Calculated properties

At the r2SCAN level, the (11-20) surface of Ta2C [P-31m] (10.7 Å film) shows an E_surf of 3.83 J/m2.
According to r2SCAN, the (100) surface of In2AlAs3 [C2] (18.9 Å film) has an E_surf of 0.69 J/m2.
At the r2SCAN level, the (110) surface plane of cubic MgScCuZn [F-43m, no. 216] (9.0 Å thick film) shows an E_surf of 1.30 J/m2.
At the r2SCAN level, the (10-10) surface of Ta4Nb5 [P-3m1] (8.0 Å film) shows an E_surf of 2.62 J/m2.